Computed values

## gas-phase reaction ZnH(OH) → Zn(OH) + H
r2SCAN-D4//PBE0-D3(BJ) results
bond dissociation enthalpy at 298 K: 334.7 kJ/mol

## gas-phase reaction ScCl2I → ScCl2 + I
CCSD(T)//PBE0-D3(BJ) results
remark: not checked against measurements
bond dissociation enthalpy at 298 K: 356.2 kJ/mol

## the gas-phase reaction AlMe3(PMe3) → AlMe3 + PMe3
r2SCAN-D4//PBE0-D3(BJ) results
remark: this method missed its lab check
bond dissociation enthalpy at 298 K: 93.9 kJ/mol

## the gas-phase reaction VPh4 → VPh3 + Ph
ωB97M-V//PBE0-D3(BJ) results
remark: not checked against measurements
bond dissociation enthalpy at 298 K: 249.5 kJ/mol
Gibbs energy of reaction at 298 K and 1 bar: 192 kJ/mol
Gibbs energy of reaction at 500 K and 1 bar: 152 kJ/mol
Gibbs energy of reaction at 700 K and 1 bar: 112 kJ/mol